At the rev-vdW-DF2//r2SCAN+rVV10 level, the reaction HfCl4 → HfCl3* + Cl* at a full inhibitor layer of ethanol (bound by EtOH → C2H5O* + ½ H2; 5.9 per nm²) on clean molybdenum (110) surface (1.54 nm² supercell) (remark: not checked against measurements; includes a rearrangement of the surface; the inhibitors move aside, over an unknown barrier) shows a reaction energy (from the separated reactants to the adsorbed products) of -1.17 eV. According to optB88-vdW//rev-vdW-DF2, NH3* → NH2* + H* on Ru(0001) (remark: not checked against measurements) has a reaction energy (each species adsorbed separately) of -0.12 eV.